Computed values

formula	space group	system	theory	remark	result
NpCu2Ge2	I4/mmm	(100) surface, 4.0 Å film	r²SCAN	-	DOS within ~0.2 eV of E<sub>F</sub> 0.399 states/eV per atom; spin polarisation of the electronic states near the Fermi level 28.52 %; largest local spin magnetic moment μ<sub>spin</sub> 3.785 μ_B
IrCoGe<sub>2</sub>	Fm-3m	-	optB86b-vdW+SOC	-	DOS within ~0.2 eV of E<sub>F</sub> 0.696 states/eV per atom; largest local spin magnetic moment μ<sub>spin</sub> 1.105 μ_B; largest magnitude of the atomic orbital moment μ<sub>L</sub> 0.031 μ_B
LaPt<sub>4</sub>Si	Cmmm	-	GGA-PBEsol	-	R at 589 nm 60.50 %; real part of the complex refractive index at 589 nm 2.702; imaginary refractive index (589 nm) 3.695; imaginary refractive index (193 nm) 1.645
MnAuAg	I4mm	(1 0 0)-oriented surface, 8.3 Å thin film	r²SCAN	-	DOS within ~0.2 eV of E<sub>F</sub> 0.421 states/eV per atom; spin polarisation of the electronic states near the Fermi level -34.62 %; largest local spin magnetic moment μ<sub>spin</sub> 4.333 μ_B
Ti<sub>8</sub>Al	I4/mmm	(0 0 1)-oriented surface, 3.9 Å thin film	HSE	doubtful: it includes the strain energy of another functional's geometry	surface formation energy 1.71 J m⁻²
Pd2CoCuIn8	I4/mmm	-	HSE12s	-	volume per atom 21.0 Å³/atom
KLaCdF<sub>6</sub>	P-6	-	HSE	-	volume per atom 14.3 Å³/atom
WAlO<sub>4</sub>	Cmmm	(1 0 0)-oriented surface, 6.3 Å thin film	PET-OMat-S (machine-learned potential)	-	surface formation energy 1.70 J m⁻²
Au<sub>3</sub>SnBi<sub>3</sub>	-	(10-11) film, ~14 Å thick, indexed on the ordered crystal's axes, outermost Bi replaced by Sb	GGA-PBEsol	-	vacuum work function 4.42 eV
CsFe<sub>2</sub>SbP	Cmcm	-	AM05	-	DOS within ~0.4 eV of E<sub>F</sub> 0.882 states/eV per atom; spin polarisation of the electronic states near the Fermi level -53.02 %; largest local spin magnetic moment μ<sub>spin</sub> 0.712 μ_B
mercuric selenide	Pmmn	(1 0 0)-oriented surface, 8.7 Å thin film	GGA-PBEsol	-	average nearest-neighbor distance 2.599 Å; slab thickness between the outermost nuclei 7.105 Å; min. internuclear distance 2.564 Å
Sr2CaPt7Si2	C2/m	Ba substituting for Sr, 1 in 6	r²SCAN	-	DOS within ~0.4 eV of E<sub>F</sub> 0.335 states/eV per atom
Pt3S2Se2Te2	Cm	(010) surface, 3.8 Å film	HSE	-	calculated E<sub>g</sub>^dir 1.549 eV
Au2AgZn	P4/mmm	-	PET-MAD-S 1.6 (machine-learned potential)	-	softest optical mode frequency at q = 0 (negative if unstable) 56.05 cm⁻¹
Li<sub>2</sub>MgSi	F-43m	Pb substitutional on Li (PbLi) (next to 4 Li and 4 Si), 1 out of 32	HSE	doubtful	net μ<sub>spin</sub> per cell 0.250 μ_B; largest local spin magnetic moment μ<sub>spin</sub> 0.021 μ_B
Ti<sub>5</sub>Ru	P4/mmm	-	GGA-PBEsol	-	volume per atom 15.7 Å³/atom